Simulation summary

Task: estimate the r²SCAN result for titanium monotelluride (Pnma, #62).
Answer: ΔH_f -0.78 eV/atom

Q: What does r²SCAN give for Pd2MoO6 (palladium molybdenum oxide) (P4_2/mnm, #136)?
A: The effective mass of electrons is 0.63 m0.

Q: What does r²SCAN give for V2MoPd (P4/nmm) (remark: metallic, and in good metals electrons carry most of the heat)?
A: The electron thermal conductivity k_e at 300 K (WF law) is 33 W/(m·K), the bulk modulus divided by modulus of rigidity is 4.15, the speed of sound (longitudinal) is 5.61 km/s, the transverse sound velocity is 2.39 km/s, the Debye sound velocity v_D is 2.71 km/s, the Debye temperature is 332 K and the minimum lattice contribution to the thermal conductivity is 0.98 W/(m·K).

Task: estimate the HSE06 result for half-Heusler VCoSn (F-43m).
Answer: theoretical minimum direct band gap 1.81 eV, theoretical E_g^SOC 1.30 eV and theoretical lowest direct bandgap including spin-orbit interaction 1.69 eV